Computed values

DFT-HSE06 gives monoclinic ordered Zn$_{0.5}$Cd$_{0.5}$O$_{2}$ (space group P2$_{1}$/c, No. 14) a ΔH$_{f}$ of -0.6 eV/atom.

r²SCAN+D3(BJ)-ATM predicts that rhombohedral Ga$_{7}$P$_{2}$As$_{5}$ (space group R3m, No. 160) has a ΔH$_{f}$ of -0.5 eV/atom.

DFT-HSE06 gives orthorhombic Li$_{3}$Y$_{6}$Al$_{2}$In (space group Immm, No. 71) a density of states within about 0.4 eV of the Fermi energy of 0.564 states/eV per atom.

DFT-HSE06 gives vanadium aluminium carbide MAX phase (space group P6$_{3}$/mmc, No. 194) (+4.5% uniaxial strain along [1-100]) (remark: without LO-TO splitting) a highest Γ-point phonon frequency of 724 cm^-1.

optPBE-vdW predicts that tetragonal TiNbCu (space group P4/nmm, No. 129) has a density of states within about 0.2 eV of the Fermi energy of 0.930 states/eV per atom.

PET-OMat-S+D3(BJ) (machine-learned potential) gives monoclinic GaIn$_{2}$BP$_{4}$ (space group Pm, No. 6) a volume per atom of 20 Å³/atom.

PET-OMAD-S (machine-learned potential) gives Sr2GaSi3 (space group Pmm2) a volume per atom of 23 Å³/atom.

DFT-HSE06 gives orthorhombic disodium tetrachloromercurate (space group Cmmm, No. 65) a computed band-gap energy of 3.6 eV.

HSEsol gives tetragonal YScAu (space group I4mm, No. 107) a computed band-gap energy of 0.0 eV.

evGW0@r²SCAN gives orthorhombic La$_{2}$OTeS (space group Ima2, No. 46) a computed band-gap energy of 1.7 eV.

HISS predicts that rhombohedral BeZnSe$_{2}$ (space group R-3m, No. 166) (remark: without LO-TO splitting) has a highest Γ-point phonon frequency of 374 cm^-1.

rVV10 predicts that tetragonal V$_{3}$Se$_{2}$ (space group I4/mmm, No. 139) has an elastic stiffness constant C$_{33}$ of 68.31 GPa, an elastic stiffness constant C$_{44}$ of 9.05 GPa and an isotropic Poisson ratio (VRH) of 0.290.

r²SCAN+SOC gives Rh2CuV (space group Fm-3m) an average v$_{F}$ of 2.762 10⁵ m/s.

r²SCAN+rVV10 predicts that D019 WCo$_{3}$ (-3% biaxial strain in the (10-10) plane) has a density of states within about 0.2 eV of the Fermi energy of 0.520 states/eV per atom, a spin polarization near E$_{F}$ of 8.45 % and a largest local magnetic moment (spin contribution) of 0.752 μ_B.

DFT-r2SCAN gives orthorhombic ordered SrRu$_{2}$GeAs$_{0.5}$P$_{0.5}$ (space group Amm2, No. 38) (+2% biaxial strain in the (100) plane) a softest optical mode frequency at q = 0 (negative if unstable) of 99.28 cm^-1.

DFT-PBEsol predicts that RbNaLiH3 (space group Imm2) has a volume per atom of 16 Å³/atom.